First-principles data

## Ga3N2As (P3m1), +1% (10-10) biaxial strain
PET-MAD-S 1.6 (machine-learned potential) results
energy relative to the unstrained cell: 2.187 meV/atom
mean in-plane stress, positive in tension: 2.337 GPa

## AlNaS2 (R-3m)
MS-B86bl results
energy of formation: -1.19 eV per atom

## Pb4SiGe3 (P3m1), -2.25% biaxial strain in the (10-10) plane
SevenNet-0 (machine-learned potential) results
remark: without LO-TO splitting
top optical phonon: 290 cm⁻¹

## CuPtY2 (Amm2)
PET-OMat-S (machine-learned potential) results
energy of formation: -0.81 eV per atom

## BaZnO2 (R-3m), at 3 GPa
PBEsol results
change in volume: -5.130 %

## ScY2Ag (P4/mmm)
PBEsol results
bulk modulus: 57 GPa

## SnCaSe2 (R-3m)
GW (G₀W₀@r²SCAN) results
calculated smallest direct gap: 1.628 eV

## CdZnPbBeS4 (I-4)
vdW-DF3-opt1 results
volume: 21.5 Å³ per atom